LiAlSiI6Br2 (space group P2_13); r2SCAN; V/N 42.3 Å^3/atom
YTa4Se4S4 (space group F-43m); PBE; V/N 23.2 Å^3/atom